Computed values

Task: estimate the DFT (r2SCAN) result for Sr5Nb5O17 (Pnnm).
Answer: magnetization M 0.00 μ_B/atom

Q: What does r2SCAN+rVV10 give for Y$_2$SiP (Cmcm)?
A: The magnetization M is 0.00 μ_B/atom.

Q: What does DFT (r2SCAN) give for La$_2$Ga$_2$Si$_3$ (C2/m)?
A: The magnetization M is 0.00 μ_B/atom.

Task: estimate the HSEsol result for ordered InTe$_{0.5}$Se$_{0.5}$ (P$\bar{6}$m2).
Answer: magnetization M 0.00 μ_B/atom

Task: estimate the r2SCANh result for double perovskite Ba$_2$InSbO$_6$.
Answer: magnetization M 0.00 μ_B/atom

Q: What does DFT (r2SCAN) give for GaTiTaO$_6$ (P4$_2$nm)?
A: The magnetization M is 0.00 μ_B/atom.

Task: estimate the r2SCAN+U result for CaMn$_2$F$_6$ (P4$_2$/mnm).
Answer: magnetization M 0.00 μ_B/atom

Task: estimate the DFT (r2SCAN) result for YPo (Fm-3m).
Answer: magnetization M 0.00 μ_B/atom

Task: estimate the DFT (r2SCAN) result for TbRh3Be2 (P6/mmm) (remark: 4f moments left out).
Answer: magnetization M 0.00 μ_B/atom

Task: estimate the DFT (r2SCAN) result for Sm$_2$O$_2$(CN$_2$) (P$\bar{3}$m1) (remark: 4f moments left out).
Answer: magnetization M 0.00 μ_B/atom

Task: estimate the DFT (r2SCAN) result for Cu$_6$MnTaTe$_8$ (F$\bar{4}$3m).
Answer: magnetization M 0.00 μ_B/atom

Q: What does DFT (r2SCAN) give for Ca$_2$LaAuF$_8$ (I4/mmm)?
A: The magnetization M is 0.00 μ_B/atom.

Task: estimate the HSE06+D3 result for KSbS$_2$ (C2/c).
Answer: magnetization M 0.00 μ_B/atom

Q: What does r2SCAN+U give for Li$_2$BaMnV$_2$O$_8$ (P$\bar{3}$) (remark: the magnetic order is undecided)?
A: The magnetization M is 0.00 μ_B/atom.

Task: estimate the r2SCAN+rVV10 result for ordered Mg$_{0.2}$Zn$_{0.8}$S (P3m1).
Answer: magnetization M 0.00 μ_B/atom

Q: What does DFT (r2SCAN) give for Ag$_5$Au$_3$S$_4$ (P1)?
A: The magnetization M is 0.00 μ_B/atom.

Task: estimate the DFT (r2SCAN) result for Er$_2$Ru$_3$Si$_5$ (Ibam) (remark: 4f moments left out).
Answer: magnetization M 0.00 μ_B/atom

Task: estimate the r2SCANh result for LuAuO2 (R-3m).
Answer: magnetization M 0.00 μ_B/atom

Task: estimate the DFT (r2SCAN) result for AcN (P63mc).
Answer: magnetization M 0.00 μ_B/atom

Task: estimate the DFT (r2SCAN) result for CaZnSi$_3$O$_8$ (P$\bar{1}$).
Answer: magnetization M 0.00 μ_B/atom

Q: What does r2SCAN+rVV10 give for Hf$_2$Ge (I4/mcm)?
A: The magnetization M is 0.00 μ_B/atom.

Q: What does rev-vdW-DF2 give for Cu$_3$HfTe$_4$ (Pmc2$_1$)?
A: The magnetization M is 0.00 μ_B/atom.

Task: estimate the DFT (r2SCAN) result for Mn$_3$V$_2$O$_8$ (Cmce).
Answer: magnetization M 0.00 μ_B/atom

Q: What does r2SCAN+rVV10 give for ordered InSb$_{0.75}$As$_{0.25}$ (I$\bar{4}$2m)?
A: The magnetization M is 0.00 μ_B/atom.